With r2SCAN and r2SCAN+rVV10, we obtain for tetragonal TlSe [I4/mcm] an electronic permittivity of 10.7, an ionic permittivity of 23.6, a refractive index of 3.27, a birefringence of 0.318, a reflectance below the gap of 0.283 and an electronic polarisability of 10.3 Å³ per formula unit. In the lab, TlSe (I4/mcm) shows an electronic permittivity of 12. With r2SCAN and HSE06, we obtain for MnMg4S5 [C2/m] an electronic permittivity of 5.30, an ionic permittivity of 11.0, a refractive index of 2.30, a birefringence of 0.005, a reflectance below the gap of 0.156 and an electronic polarisability of 24.8 Å³ per formula unit. Calculations on AuSrBaSb [F-43m] with r2SCAN and r2SCAN+rVV10 yield an electronic permittivity of 16.5, an ionic permittivity of 10.9, a refractive index of 4.06, a birefringence of 0.000, a reflectance below the gap of 0.366 and an electronic polarisability of 25.9 Å³ per formula unit. Calculations on Ba3GaO4F [I4/mcm] with r²SCAN yield an electronic permittivity of 3.63, an ionic permittivity of 19.4, a refractive index of 1.90, a birefringence of 0.007, a reflectance below the gap of 0.097 and an electronic polarisability of 17.1 Å³ per formula unit. Calculations on Al2CaSiO6 [C2] with HSE06 yield an electronic permittivity of 2.91, a refractive index of 1.71, a birefringence of 0.031, a reflectance below the gap of 0.068 and an electronic polarisability of 9.79 Å³ per formula unit. Experiment gives Al2CaSiO6 (clinopyroxene, C2/c) a refractive index of 1.735 (at 589 nm, greatest principal value). With HSE06, we obtain for Ta2Nd2O7Cl2 [C2/m] an electronic permittivity of 4.27, a refractive index of 2.07, a birefringence of 0.060, a reflectance below the gap of 0.121 and an electronic polarisability of 23.8 Å³ per formula unit. With HSE06, we obtain for MgCa3Te4 [P4/mmm] an electronic permittivity of 6.32, a refractive index of 2.51, a birefringence of 0.011, a reflectance below the gap of 0.186 and an electronic polarisability of 37.3 Å³ per formula unit. With HSE06, we obtain for Ni2AlO2(BO3) [Pbam] an electronic permittivity of 3.60, a refractive index of 1.90, a birefringence of 0.106, a reflectance below the gap of 0.096 and an electronic polarisability of 8.88 Å³ per formula unit. Calculations on V2CaO5 [Pmmn] with HSE06 yield an electronic permittivity of 3.82, a refractive index of 1.95, a birefringence of 0.087, a reflectance below the gap of 0.104 and an electronic polarisability of 11.6 Å³ per formula unit. Calculations on half-Heusler BiPdGd with HSE06 yield an electronic permittivity of 18.9, a refractive index of 4.35, a birefringence of 0.000, a reflectance below the gap of 0.392 and an electronic polarisability of 15.3 Å³ per formula unit. Calculations on α-SeO2 with r2SCAN and r2SCAN+rVV10 yield an electronic permittivity of 3.92, an ionic permittivity of 5.97, a refractive index of 1.98, a birefringence of 0.226, a reflectance below the gap of 0.108 and an electronic polarisability of 5.12 Å³ per formula unit. When SeO2 (P42/mbc) is measured, the refractive index is 1.76 (at 589 nm) and the size of the birefringence is 0.03 (at 589 nm). Calculations on W2SeS3 [P-6m2] with HSE06 yield an electronic permittivity of 10.6, a refractive index of 3.25, a birefringence of 1.305, a reflectance below the gap of 0.281 and an electronic polarisability of 20.4 Å³ per formula unit.